Calculated properties

| Formula | System | Method | Remark | Result |
|---|---|---|---|---|
| the gas-phase reaction InH2(NEtMe) → InH2 + NEtMe | - | CCSD(T)//PBE0-D3(BJ) | not checked against measurements | bond strength as the dissociation enthalpy at T = 298 K 273.8 kJ mol⁻¹ |
| gas-phase reaction SiF3(acac) → SiF3 + acac | acac: acetylacetonato | ωB97M(2)//PBE0-D3(BJ) | not checked against measurements | bond strength as the dissociation enthalpy at T = 298 K 462.7 kJ mol⁻¹ |
| gas-phase reaction SnCl2(PMe3) → SnCl2 + PMe3 | - | r2SCAN-D4//PBE0-D3(BJ) | not checked against measurements | bond strength as the dissociation enthalpy at T = 298 K 111.7 kJ mol⁻¹ |
| gas-phase reaction YBr → Y + Br | - | ωB97M-V//PBE0-D3(BJ) | not checked against measurements | bond strength as the dissociation enthalpy at T = 298 K 430.8 kJ mol⁻¹; ΔG_rxn at 298 K and 1 bar 402 kJ mol⁻¹; ΔG_rxn at 500 K and 1 bar 381 kJ mol⁻¹; ΔG_rxn at 700 K and 1 bar 360 kJ mol⁻¹ |
| gas-phase reaction SnH2(thf) → SnH2 + THF | thf: tetrahydrofuran | ωB97M-V//PBE0-D3(BJ) | not checked against measurements | bond strength as the dissociation enthalpy at T = 298 K 70.6 kJ mol⁻¹; ΔG_rxn at 298 K and 1 bar 32 kJ mol⁻¹; ΔG_rxn at 500 K and 1 bar 4 kJ mol⁻¹; ΔG_rxn at 700 K and 1 bar -23 kJ mol⁻¹ |
| the gas-phase reaction Ga(OiPr) → Ga + OiPr | - | ωB97M-V//PBE0-D3(BJ) | not checked against measurements | bond strength as the dissociation enthalpy at T = 298 K 397.4 kJ mol⁻¹; ΔG_rxn at 298 K and 1 bar 363 kJ mol⁻¹; ΔG_rxn at 500 K and 1 bar 337 kJ mol⁻¹; ΔG_rxn at 700 K and 1 bar 310 kJ mol⁻¹ |
| gas-phase reaction Cu(hfac)(PH3) → Cu(hfac) + PH3 | hfac: hexafluoroacetylacetonato | CCSD(T)//PBE0-D3(BJ) | - | bond strength as the dissociation enthalpy at T = 298 K 145.5 kJ mol⁻¹ |
| the gas-phase reaction Cu(nacnac)(vtms) → Cu(nacnac) + SiMe3(vinyl) | nacnac: N,N'-dimethyl-2,4-pentanediiminato, vtms: vinyltrimethylsilane | ωB97M-V//PBE0-D3(BJ) | this method missed its lab check | bond strength as the dissociation enthalpy at T = 298 K 134.8 kJ mol⁻¹; ΔG_rxn at 298 K and 1 bar 77 kJ mol⁻¹; ΔG_rxn at 500 K and 1 bar 36 kJ mol⁻¹; ΔG_rxn at 700 K and 1 bar -5 kJ mol⁻¹ |